InVO4 (Cmcm), (011) surface | r2SCAN | adsorption energy (E_ads) of H2O: -1.27 eV
Ga2Si2O7 (No. 14), (001) surface plane | r2SCAN | adsorption energy (E_ads) of H2O: -1.45 eV